[binary-encounter-Bethe (BEB) theory on G0W0 levels//ωB97X-D3(BJ)] gaseous RhCp(CO)(thf), name: carbonyl(cyclopentadienyl)(tetrahydrofuran)rhodium (remark: not checked against measurements): total electron-impact ionization cross section at 50 eV = 34.4 Å², total electron-impact ionization cross section at 70 eV = 36.4 Å², total electron-impact ionization cross section at 100 eV = 35.6 Å², total electron-impact ionization cross section at 200 eV = 28.5 Å², total electron-impact ionization cross section at 500 eV = 16.9 Å², total electron-impact ionization cross section at 1000 eV = 10.3 Å²
[HSE06 (relaxed in HSE06)] H_O in a-InYO (In:Y = 5:1), averaged across sites (remark: a learned potential made the glass; not checked against measurements; in r2SCAN it would probably ionise first at some sites): lowest single-hop barrier from metal-bound H to hydroxyl, charge state +1 = 1.15 eV, minimum single-hop migration barrier of H among metal sites, q = +1 = 1.33 eV
[r2SCAN+rVV10] Y-doped wurtzite Al0.67Sc0.33N with Y on 16.7% of cation sites, (0001) thin film, in-plane biaxial strain 0%, one Al24Sc16Y8N48 quasirandom supercell, homogeneous ferroelectric switching along the path through the planar h-BN-like configuration (remark: this method missed its lab check; real films switch at far lower fields): intrinsic coercive field from the maximum slope of the switching path, forward = 17.9 MV/cm, intrinsic coercive field for backward switching, from the steepest slope of the energy path = 18.4 MV/cm
[r2SCAN ΔSCF on r2SCAN+rVV10 geometries] clean Si(100)-p(2×2) with buckled dimers, N atom (bonded to H, C and Si, and to Si of the surface) of intact adsorbed SiH2(NHtBu)2, surface coverage 0.42 nm⁻² (remark: its lab check passed, but had no case like this; at best metastable, as a reacted form is lower): binding energy Eb of the nitrogen 1s level with respect to the vacuum level of the surface without adsorbates (calibrated to one measured line) = 404.69 eV
[HSE06] monoclinic ZrO2 in P21/c, Ga-Sc pair (Ga_Zr–Sc_Zr), charge -1, spin 1/2, about C1 symmetry, nucleus: Zr with 7 O at 2.05 to 2.29 Å, 4.75 Å from the atom with the most spin (remark: this charge is never the stable one; the isotropic part is numerically unsure by about 3 MHz; the isotropic part lacks core polarization): ⁹¹Zr Fermi contact term A_iso = -0.66 MHz
[HSE06 on r2SCAN geometries] amorphous oxide of In and Zn in the atomic ratio 1:3, Zn atom (bonded to 3 O and 1 H; to 4 O without the defect; 1.80 Å from the defect) at an O vacancy holding two H (charge +2; as one H on metal and a hydroxyl; the missing O was bonded to 4 Zn; nearest metals Zn at 1.9 Å, Zn at 1.9 Å, Zn at 2.1 Å, Zn at 3.2 Å and Zn at 3.4 Å) (remark: such values missed their lab check; a learned potential made the glass): ⁶⁷Zn C_Q = -19.6 MHz
[r²SCAN] amorphous In-Zn oxide (In:Zn = 5:1), In atom (bonded to 6 O at 2.09 to 2.35 Å), defect-free, quenched sample 3 (remark: such values missed their lab check, which had only other elements; a learned potential made the glass): ¹¹⁵In NMR quadrupolar coupling parameter C_Q = 195 MHz, asymmetry parameter of the nuclear quadrupole interaction = 0.74
[HISS] an O vacancy near the interface of HfO2 on Si(001), 2.7 Å into the amorphous HfO2 from interface 1, the upper (001) face of Si against HfO2, total charge 0, reaction: the O vacancy + H2 → 2 H on its cations (remark: one path at one site in one model; the H2 is bound to the site; a doubtful saddle; no saddle lies above both ends; not checked against measurements): reverse barrier = 2.21 eV
[PBEsol on rescaled r2SCAN geometries] HfN in Fm-3m, phosphorus trapped by the nitrogen vacancy (remark: not checked against measurements; the small cell strains the interstitial, raising its energy): common logarithm of the vacancy content per matrix atom that puts half of the P in P–vacancy complexes at 100 °C = -79.6, common logarithm of the vacancy content per matrix atom that puts half of the P in P–vacancy complexes at 400 °C = -43.9, common logarithm of the vacancy content per matrix atom that puts half of the P in P–vacancy complexes at 800 °C = -27.3
[rev-vdW-DF2//r2SCAN+rVV10] initially bare 4H-SiC(11-20) after adsorption of 11.2 HCl per nm², removal of one surface atom as SiCl4(g), 1.07 nm² supercell (remark: not checked against measurements; a rebuilt layer, which a real surface needn't reach; an upper bound): lowest-energy removal cost among the sites examined, any ligands taken off the surface = 2.18 eV
[PBE0-D3(BJ)//ωB97X-D3(BJ)] Cl⁺ fragment ion production via e⁻ + GaCl2(NiPr2) → GaCl(NiPr2) + Cl⁺ + 2e⁻ in the gas phase (remark: not checked against measurements): thermochemical threshold at 0 K = 17.26 eV
[r2SCAN on r2SCAN+rVV10 geometries] adsorbate-free W(110), surface W atom (bonded to 10 W, and to N of the adsorbate; 0.1 Å above the adsorbate-free surface's top heavy atom; one of 2 alike) beside the adsorbed product of the step NH3 → NH2* + H* (NH3 dissociates at a bond to H), surface coverage 0.88 nm⁻² (remark: the product may have lower forms): ground-state QTAIM charge of W = 0.29 e, W Bader charge (core-hole state, incl. hole charge) = -0.28 e